First-principles data

Within r²SCAN+rVV10, a C atom (in C8H13HfO; bonded to 3 H and C) of the adsorbed product of the step O-H* + Hf(MeCp)2Me(OMe) → O-Hf(MeCp)Me(OMe)* + MeCpH on α-cristobalite SiO2(101) with 4.9 single silanols per nm² (coverage 0.61 per nm²) (remark: the product may have lower forms) is found to have a bond length C-H of 1.09 Å, a bond length C-C of 1.49 Å and a height above the adsorbate-free surface's top heavy atom of 4.9 Å.